Computed values

Calculations on monoclinic (P21/c) ZrO2 with Mg on 3.12% of the cation sites and compensating vacancies on 1.56% of the O sites (clamped to the polar phase's (111) plane at 0% biaxial strain, in its own lowest orientation, one quasi-random Zr31MgO63 cell) with HSE06 on r2SCAN+rVV10 geometries (remark: not checked against measurements; the monoclinic phase is strongly distorted) yield an energy above the polar Pca2_1 film of 16.8 meV per formula unit.
With DFT-LDA, we obtain for ZrO<sub>2</sub> in the antipolar Pbca structure with a cation-site Ge doping level of 6.25% (clamped to the polar phase's (111) plane at +1% biaxial strain, in its own lowest orientation, one quasi-random Zr30Ge2O64 cell) (remark: not checked against measurements) an energy above the polar Pca2_1 film of 23.2 meV per formula unit.
Calculations on Ba-substituted m-phase ZrO<sub>2</sub> (P21/c) with a Ba cation fraction of 3.12% and a compensating O-vacancy fraction of 1.56% (clamped to the polar phase's (001) plane at +1% biaxial strain, in its own lowest orientation, one quasi-random Zr31BaO63 cell) with r²SCAN (remark: not checked against measurements) yield an energy above the polar Pca2_1 film of -31.7 meV per formula unit.
Calculations on tetragonal (P42/nmc) ZrO2 with Sr on 3.12% of the cation sites and compensating vacancies on 1.56% of the O sites (clamped to the polar phase's (001) plane at 0% biaxial strain, in its own lowest orientation, one quasi-random Zr31SrO63 cell) with DFT-LDA (remark: the same calculation in r2SCAN+rVV10 missed its lab check) yield an energy above the polar Pca2_1 film of 14.9 meV per formula unit.
Calculations on monoclinic (P21/c) Hf0.5Zr0.5O2 with Ca on 3.12% of the cation sites and compensating vacancies on 1.56% of the O sites (clamped to the polar phase's (111) plane at -1% biaxial strain, in its own lowest orientation, one quasi-random Zr16Hf15CaO63 cell) with r2SCAN+rVV10 (remark: not checked against measurements; the monoclinic phase is strongly distorted) yield an energy above the polar Pca2_1 film of 35.0 meV per formula unit.
With DFT-LDA, we obtain for Sc-substituted m-phase Hf<sub>0.5</sub>Zr<sub>0.5</sub>O<sub>2</sub> (P21/c) with a Sc cation fraction of 6.25% and a compensating O-vacancy fraction of 1.56% (clamped to the polar phase's (111) plane at -1% biaxial strain, in its own lowest orientation, one quasi-random Hf15Zr15Sc2O63 cell) (remark: not checked against measurements; the monoclinic phase is strongly distorted) an energy above the polar Pca2_1 film of 35.8 meV per formula unit.
Calculations on polar o-Hf<sub>0.5</sub>Zr<sub>0.5</sub>O<sub>2</sub> with 6.25% of the cations replaced by Y and 1.56% of the O sites left vacant as compensation (clamped to the polar phase's (111) plane at -3% biaxial strain, in its own lowest orientation, one quasi-random Hf15Zr15Y2O63 cell) with DFT-LDA (remark: not checked against measurements) yield an energy above the polar Pca2_1 film of -1.1 meV per formula unit.
Calculations on Pbcn-phase Hf<sub>0.5</sub>Zr<sub>0.5</sub>O<sub>2</sub> with Ce substituting 6.25% of the cations (clamped to the polar phase's (111) plane at +2% biaxial strain, in its own lowest orientation, one quasi-random Hf15Zr15Ce2O64 cell) with r²SCAN (remark: not checked against measurements) yield an energy above the polar Pca2_1 film of 33.4 meV per formula unit.
With DFT-LDA, we obtain for Al:ZrO<sub>2</sub> in the antipolar Pbca phase, 6.25 cation% Al, with compensating V_O on 1.56% of O sites (clamped to the polar phase's (001) plane at -2% biaxial strain, in its own lowest orientation, one quasi-random Zr30Al2O63 cell) (remark: not checked against measurements) an energy above the polar Pca2_1 film of -21.3 meV per formula unit.
With HSE06 on r2SCAN+rVV10 geometries, we obtain for monoclinic P21/c HfO<sub>2</sub> (clamped to the polar phase's (101) plane at -1% biaxial strain, in its own lowest orientation) (remark: not checked against measurements; the monoclinic phase is strongly distorted) an energy above the polar Pca2_1 film of 10.4 meV per formula unit.
With GGA-PBEsol, we obtain for polar orthorhombic (Pca21) ZrO2 with Sc on 6.25% of the cation sites and compensating vacancies on 1.56% of the O sites (clamped to the polar phase's (111) plane at -2% biaxial strain, in its own lowest orientation, one quasi-random Zr30Sc2O63 cell) (remark: not checked against measurements) an energy above the polar Pca2_1 film of -1.0 meV per formula unit.
Calculations on monoclinic (P21/c) HfO2 with Si on 6.25% of the cation sites (clamped to the polar phase's (001) plane at -1% biaxial strain, in its own lowest orientation, one quasi-random Hf30Si2O64 cell) with r²SCAN (remark: not checked against measurements; the monoclinic phase is strongly distorted) yield an energy above the polar Pca2_1 film of -32.0 meV per formula unit.
With DFT-LDA, we obtain for Hf<sub>0.5</sub>Zr<sub>0.5</sub>O<sub>2</sub> in the antipolar Pbca structure with a cation-site Ge doping level of 6.25% (clamped to the polar phase's (001) plane at -2% biaxial strain, in its own lowest orientation, one quasi-random Hf15Zr15Ge2O64 cell) (remark: not checked against measurements) an energy above the polar Pca2_1 film of -15.9 meV per formula unit.
With HSE06 on r2SCAN+rVV10 geometries, we obtain for Ga-substituted m-phase Hf<sub>0.5</sub>Zr<sub>0.5</sub>O<sub>2</sub> (P21/c) with a Ga cation fraction of 6.25% and a compensating O-vacancy fraction of 1.56% (clamped to the polar phase's (001) plane at +2% biaxial strain, in its own lowest orientation, one quasi-random Hf15Zr15Ga2O63 cell) (remark: not checked against measurements) an energy above the polar Pca2_1 film of -88.7 meV per formula unit.
Calculations on Ba:HfO<sub>2</sub> in the antipolar Pbca phase, 3.12 cation% Ba, with compensating V_O on 1.56% of O sites (clamped to the polar phase's (111) plane at -2% biaxial strain, in its own lowest orientation, one quasi-random Hf31BaO63 cell) with DFT-LDA (remark: not checked against measurements) yield an energy above the polar Pca2_1 film of -30.2 meV per formula unit.
Calculations on orthorhombic Pbcn Hf<sub>0.5</sub>Zr<sub>0.5</sub>O<sub>2</sub> (clamped to the polar phase's (001) plane at -2% biaxial strain, in its own lowest orientation, one quasi-random Hf16Zr16O64 cell) with r²SCAN (remark: not checked against measurements) yield an energy above the polar Pca2_1 film of 10.7 meV per formula unit.
With GGA-PBEsol, we obtain for polar o-HfO<sub>2</sub> with 6.25% of the cations replaced by Al and 1.56% of the O sites left vacant as compensation (clamped to the polar phase's (111) plane at +1% biaxial strain, in its own lowest orientation, one quasi-random Hf30Al2O63 cell) (remark: not checked against measurements) an energy above the polar Pca2_1 film of 0.0 meV per formula unit.
With DFT-LDA, we obtain for Ca:ZrO<sub>2</sub> in the antipolar Pbca phase, 3.12 cation% Ca, with compensating V_O on 1.56% of O sites (clamped to the polar phase's (001) plane at -1% biaxial strain, in its own lowest orientation, one quasi-random Zr31CaO63 cell) (remark: not checked against measurements) an energy above the polar Pca2_1 film of -15.0 meV per formula unit.
Calculations on Gd-substituted m-phase Hf<sub>0.5</sub>Zr<sub>0.5</sub>O<sub>2</sub> (P21/c) with a Gd cation fraction of 6.25% and a compensating O-vacancy fraction of 1.56% (clamped to the polar phase's (001) plane at +3% biaxial strain, in its own lowest orientation, one quasi-random Hf15Zr15Gd2O63 cell) with DFT-LDA (remark: not checked against measurements) yield an energy above the polar Pca2_1 film of -97.3 meV per formula unit.
Calculations on ZrO<sub>2</sub> in the antipolar Pbca structure with a cation-site Ce doping level of 6.25% (clamped to the polar phase's (001) plane at 0% biaxial strain, in its own lowest orientation, one quasi-random Zr30Ce2O64 cell) with GGA-PBEsol (remark: not checked against measurements) yield an energy above the polar Pca2_1 film of -6.4 meV per formula unit.
Calculations on Sr-substituted m-phase HfO<sub>2</sub> (P21/c) with a Sr cation fraction of 3.12% and a compensating O-vacancy fraction of 1.56% (clamped to the polar phase's (001) plane at -2% biaxial strain, in its own lowest orientation, one quasi-random Hf31SrO63 cell) with GGA-PBEsol (remark: not checked against measurements) yield an energy above the polar Pca2_1 film of -35.6 meV per formula unit.
With r²SCAN, we obtain for Mg:HfO<sub>2</sub> in the antipolar Pbca phase, 3.12 cation% Mg, with compensating V_O on 1.56% of O sites (clamped to the polar phase's (111) plane at -1% biaxial strain, in its own lowest orientation, one quasi-random Hf31MgO63 cell) (remark: not checked against measurements) an energy above the polar Pca2_1 film of -15.9 meV per formula unit.
With DFT-LDA, we obtain for monoclinic (P21/c) ZrO2 (clamped to the polar phase's (111) plane at 0% biaxial strain, in its own lowest orientation) (remark: not checked against measurements; the monoclinic phase is strongly distorted) an energy above the polar Pca2_1 film of 58.0 meV per formula unit.
Calculations on silicon-doped tetragonal-phase ZrO<sub>2</sub> (P42/nmc), doping level 6.25% of cation sites (clamped to the polar phase's (001) plane at -1% biaxial strain, in its own lowest orientation, one quasi-random Zr30Si2O64 cell) with GGA-PBEsol (remark: the same calculation in r2SCAN+rVV10 missed its lab check; the tetragonal cell is distorted, and is tetragonal only on average) yield an energy above the polar Pca2_1 film of -36.0 meV per formula unit.
With HSE06 on r2SCAN+rVV10 geometries, we obtain for Al-doped tetragonal (P42/nmc) Hf<sub>0.5</sub>Zr<sub>0.5</sub>O<sub>2</sub> with Al on 6.25% of cation sites and compensating vacancies on 1.56% of O sites (clamped to the polar phase's (111) plane at 0% biaxial strain, in its own lowest orientation, one quasi-random Hf15Zr15Al2O63 cell) (remark: the same calculation in r2SCAN+rVV10 missed its lab check; the tetragonal cell is distorted, and is tetragonal only on average) an energy above the polar Pca2_1 film of 16.1 meV per formula unit.
Calculations on polar orthorhombic (Pca21) HfO2 with Ca on 3.12% of the cation sites and compensating vacancies on 1.56% of the O sites (clamped to the polar phase's (111) plane at -1% biaxial strain, in its own lowest orientation, one quasi-random Hf31CaO63 cell) with HSE06 on r2SCAN+rVV10 geometries (remark: not checked against measurements) yield an energy above the polar Pca2_1 film of 0.0 meV per formula unit.
Calculations on titanium-doped tetragonal-phase HfO<sub>2</sub> (P42/nmc), doping level 6.25% of cation sites (clamped to the polar phase's (001) plane at -3% biaxial strain, in its own lowest orientation, one quasi-random Hf30Ti2O64 cell) with HSE06 on r2SCAN+rVV10 geometries (remark: the same calculation in r2SCAN+rVV10 missed its lab check; the tetragonal cell is distorted, and is tetragonal only on average) yield an energy above the polar Pca2_1 film of 5.1 meV per formula unit.
With HSE06 on r2SCAN+rVV10 geometries, we obtain for P21/c HfO<sub>2</sub> with 6.25% of the cations replaced by Ce (clamped to the polar phase's (111) plane at -2% biaxial strain, in its own lowest orientation, one quasi-random Hf30Ce2O64 cell) (remark: not checked against measurements; the monoclinic phase is strongly distorted) an energy above the polar Pca2_1 film of -17.1 meV per formula unit.
With HSE06 on r2SCAN+rVV10 geometries, we obtain for La:Hf<sub>0.5</sub>Zr<sub>0.5</sub>O<sub>2</sub> in the antipolar Pbca phase, 6.25 cation% La, with compensating V_O on 1.56% of O sites (clamped to the polar phase's (111) plane at +1% biaxial strain, in its own lowest orientation, one quasi-random Hf15Zr15La2O63 cell) (remark: not checked against measurements) an energy above the polar Pca2_1 film of -3.7 meV per formula unit.
With r2SCAN+rVV10, we obtain for Mg:Hf<sub>0.5</sub>Zr<sub>0.5</sub>O<sub>2</sub> in the antipolar Pbca phase, 3.12 cation% Mg, with compensating V_O on 1.56% of O sites (clamped to the polar phase's (111) plane at 0% biaxial strain, in its own lowest orientation, one quasi-random Zr16Hf15MgO63 cell) (remark: not checked against measurements) an energy above the polar Pca2_1 film of -12.2 meV per formula unit.
Calculations on Ti-substituted Pca2₁ Hf<sub>0.5</sub>Zr<sub>0.5</sub>O<sub>2</sub>, 6.25% of cation sites (clamped to the polar phase's (001) plane at 0% biaxial strain, in its own lowest orientation, one quasi-random Hf15Zr15Ti2O64 cell) with r²SCAN (remark: not checked against measurements) yield an energy above the polar Pca2_1 film of 0.0 meV per formula unit.
Calculations on Y-doped tetragonal (P42/nmc) ZrO<sub>2</sub> with Y on 6.25% of cation sites and compensating vacancies on 1.56% of O sites (clamped to the polar phase's (111) plane at 0% biaxial strain, in its own lowest orientation, one quasi-random Zr30Y2O63 cell) with r2SCAN+rVV10 (remark: this method missed its lab check) yield an energy above the polar Pca2_1 film of -0.5 meV per formula unit.